Calculated properties

DFT-LDA predicts that a Si_Ge center (site 3 of 3) in tetragonal Ge4 In1 Sr2 Zn3 in P-4m2 (25% Si) has a N(E) within ~0.4 eV of EF of 0.251 states/eV per atom.
rev-vdW-DF2 predicts that a Sn_Si center in hexagonal Co3 Si1 in P6_3/mmc (1 in 6) has a N(E) within ~0.4 eV of EF of 1.397 states/eV per atom, a spin polarisation near the Fermi level of -47.99 %, a total spin magnetic moment of the cell of 17.75 Bohr magnetons and a largest local magnetic moment (spin contribution) of 1.120 Bohr magnetons.
HSE12s predicts that the (11-20) hexagonal Cu1 Mg1 P1 surface in P6_3mc (7.9 Å film) (remark: doubtful: it includes the strain energy of another functional's geometry) has a surface energy γ of 0.73 J m-2.
r2SCAN meta-GGA predicts that a neutral V_S center (site 1 of 8) in monoclinic Nb1 S8 Se2 W4 in Cm (30-atom cell) has a N(E) within ~0.4 eV of EF of 0.279 states/eV per atom.
HSE12 predicts that monoclinic Ga5 In1 S4 Se2 in Cm has a me* of 0.20 m_e.
r2SCAN meta-GGA gives monoclinic Mo1 S8 Ti2 Zr1 in C2/m (remark: doubtful: it includes the strain energy of another functional's geometry) an enthalpy of formation of -1.35 eV/atom.
r2SCAN meta-GGA predicts that a Re_Mg center in orthorhombic MgSiN2 in Pna2_1 (25% Re) has a total spin magnetic moment of the cell of 1 Bohr magnetons.
HSE06 hybrid DFT gives a neutral Zn_Zr center (site 2 of 3) in orthorhombic Y1 Zn6 Zr5 in Immm (24-atom cell) a N(E) within ~0.4 eV of EF of 0.454 states/eV per atom.